DFT results

crystal, space group, system, theory, result
CoNiAl2, P2_1, -, revTPSS, "near-Fermi-level density of states (DOS, window half-width ≈ 0.2 eV) 0.757 states/eV per atom"
ordered W0.75Mo0.25Se2, Pmm2, "+1.5% biaxial strain in the (010) plane, other dimensions held", PBE+D3(BJ), computed minimum direct energy gap 1.148 eV
VNbN2, P3m1, -, DFT (LDA), "near-Fermi-level density of states (DOS, window half-width ≈ 0.2 eV) 0.518 states/eV per atom; average band velocity magnitude at EF 2.823 10⁵ m/s"
CdMg4S3Se2, R3m, -, optB88-vdW, hole conductivity effective mass (directional harmonic mean) 0.627 mₑ
RuPdSi2, Pmn21, -, DFT-PBE, V/N 14.2 Å³/atom
ordered Sn0.25Si0.25Ge0.5, P3m1, +2% biaxial strain in the (0001) plane, GFN1-xTB (tight binding), V/N 26.3 Å³/atom
PbCd3Se4, Cm, +1.2% biaxial strain in the (100) plane, PW91, computed energy gap 1.08 eV
LaBiSc2O6, I-42m, -, MACE-MPA-0 (machine-learned potential), V/N 13.4 Å³/atom